First-principles data

## Si2H6 adsorbed on Ni/Si-terminated NiSi(111) precovered with 1.9 (Cp) per nm², 1.54 nm² cell
rev-vdW-DF2 results
longest Si–H bond in the adsorbed species: 1.50 angstrom
silicon–silicon bond length in the adsorbate: 2.35 angstrom

## Ge-F bond breaking in Ge(OH)3-F (etchant: H3PO4, solvent: water), explicit solvation by 3 further H2O, 1 mol dm⁻³ etchant, by an associative mechanism
B3LYP-D4/C-PCM results
remark: this method missed its lab check
Gibbs free energy at 25 °C of the upper point relative to the lower point (points taken from the ωB97M-V barrier): 24.4 kJ mol⁻¹

## surface step Mo(CH2CHCHCH2)2* + O* → Mo(CH2CHCHCH2)(CH2CHCCH2)* + OH* on the (110) face of molybdenum
rev-vdW-DF2 results
remark: the barrier may be far too high, as the path may not begin at the reactant's lowest pose
length of the breaking C-H bond in the transition state: 1.53 angstrom
H···O distance in the TS geometry (bond making): 1.22 angstrom
abs(ν_imag) at the TS, rigid slab: 1402 1/cm
Bader charge on the adsorbate in the transition state (net): -2.38 e
ΔZPE‡ (forward): -0.06 eV

## amorphous InGaZnO4 with 6.9 OH per nm², reaction O-H* + O-SiH3* → (O)2SiH2* + H2 (later ligand exchange; following O-H* + SiH3(NiPr2) → O-SiH3* + HNiPr2; the grafted Si is bonded to one O of the surface), 1.16 nm² cell
rev-vdW-DF2//r2SCAN+rVV10 results
remark: r2SCAN+rVV10 missed its lab check on barriers; a higher saddle may lie on the way; may be largely strain; one patch of a glass that a learned potential made
forward reaction barrier, E_a,fwd: 1.18 eV
reverse activation energy from the adsorbed products: 1.90 eV

## gaseous Ir(allyl)(CO)2, name: (allyl)dicarbonyliridium
ωB97M-V//ωB97X-D3(BJ) results
energy change of the cation on relaxation from the neutral geometry: -0.20 eV
ΔE_relax (anion, neutral geometry → anion geometry): -0.21 eV

## SrNi2Sb2 (I4/mmm)
r²SCAN results
cell length a: 4.431 angstrom
lattice parameter c: 10.831 angstrom

## gas-phase reaction AlH2(OMe) → AlH + MeOH
transition-state theory on ωB97M-V//PBE0-D3(BJ) results
remark: not checked against measurements
log10 of the HPL rate constant k∞ in s⁻¹ at 200 °C: -19.2
log10 of the HPL rate constant k∞ in s⁻¹ at 300 °C: -13.5
log10 of the HPL rate constant k∞ in s⁻¹ at 400 °C: -9.4

## a Ge vacancy near the interface of SiO2 on relaxed Si0.75Ge0.25(001), 7.9 Å into the Si0.75Ge0.25 from interface 1, at a site bonded to 1 Ge + 3 Si
HSE results
remark: one site in one model
total spin moment in charge state +2: 0.00 μB
min. Si-Ge distance across vacancy (charge state +2): 3.71 angstrom